trigonal VWS3Se [P3m1], bromine substituting for selenium (Br_Se), 1 out of 4 / r2SCAN meta-GGA / density of states within about 0.4 eV of the Fermi level 0.294 states/eV per atom
IrPtPd2Si4 [Pm], Cd substituting for Pd (next to 2 Pd, 2 Pt and 6 Si), 25% Cd / r²SCAN+SOC / density of states within about 0.4 eV of the Fermi level 0.248 states/eV per atom